DFT results

Crystal	Space group	Case	Functional	Result
Mg1 S3 Si1	Cm	at 1.5 gigapascals	HSE06@PBE	theoretical bandgap energy 2.46 eV
Cd1 Hg1 S1 Se1	Pmm2	-	PBEsol	V/N 26.7 Å^3/atom